r2SCAN+rVV10 run on I4_1/amd TiO2(112) on top of P4_2/nmc ZrO2(100) finished: work of separation = 1.19 J m⁻², d_min (film–substrate) = 1.72 Å, interfacial dipole energy = 1.20 eV